First-principles data

cubic Al₄HgMgO₈ (F4̄3m, No. 216) by MACE-MPA-0 (machine-learned potential) => volume per atom 10.6 A^3/atom